According to r2SCAN, Sr2Ca2As2O (space group Cmm2, orthorhombic) (under biaxial strain of -2% in the (100) plane) has a m_h* (harmonic average over directions) of 0.543 m₀, an E(ε) − E(0) of 7.848 meV atom⁻¹ and an average in-plane stress (σ_xx + σ_yy)/2 (tensile > 0) of -2.509 GPa.

According to PBEsol, hafnium disulfide (HfS2) (space group P4_2/mnm, tetragonal) has a density ρ of 6.061 g/cm^3, an avg. NN distance r_NN of 2.495 Å, a lattice constant a of 6.029 Å, a lattice parameter c of 3.657 Å and a mean distance between the hafnium site and the 6 closest atoms of 2.519 Å. Experimentally, HfS2 (hexagonal, P-3m1) has a density of 6.03 g/cm³ (theoretical density).